Within PET-MAD-S 1.6 (machine-learned potential), Pd2NBr [P42] is found to have an energy of formation of 0.35 eV/atom.